Calculated properties

Ta₃S₄ (tantalum sulfide) [P6₃/m, hexagonal], (0001) surface, 6.6 Å slab
functional: r²SCAN
workfunction: 4.35 eV

La₂CuSi₂ (lanthanum copper silicide) [C2/m, monoclinic], (010) surface, 8.4 Å slab
functional: HISS
workfunction: 3.06 eV